DFT results

With r²SCAN, we obtain for NaCl-type thorium monophosphide a plasma frequency of 5.7 eV, an rms Fermi velocity √⟨v_F²⟩ of 0.68 ×10⁶ m/s, a density of states at the Fermi level for both spins of 0.68 per eV per atom, an electron–phonon coupling constant λ of 0.37, a transport electron-phonon coupling constant of 0.43 and a λ_tr-weighted median phonon energy of 12 meV.

Calculations on trigonal CrDyTeO6 (P-31c) (absolute temperature 600 K) with r²SCAN+U yield a lattice thermal conductivity (κ_l) along [100] of 5.9 W/m·K, a lattice thermal conductivity along the b axis of 5.9 W/m·K and a c-axis lattice thermal conductivity of 4.9 W/m·K.

With r²SCAN, we obtain for orthorhombic Sc2TiO5 (scandium titanium oxide) (Cmc21) a P_s of 46.3 μC/cm², a ferroelectric switching barrier (upper bound) of 87.5 meV atom⁻¹, an upper bound to the double-well depth of the polar distortion of 7.5 meV atom⁻¹, an intrinsic coercive field E_c (upper bound) of 124 MV/cm and an energy difference ΔE (non-polar reference minus polar structure) of 7.5 meV atom⁻¹.

Calculations on chalcopyrite copper aluminium ditelluride with r²SCAN yield an Al rms vibrational amplitude per axis at 0 K of 5.4 pm, an Al rms vibrational amplitude per axis at 300 K of 10.4 pm, a Cu rms vibrational amplitude per axis at 0 K of 5.2 pm, a Cu rms vibrational amplitude per axis at 300 K of 12.7 pm, a Te rms vibrational amplitude per axis at 0 K of 3.9 pm and a Te rms vibrational amplitude per axis at 300 K of 9.9 pm.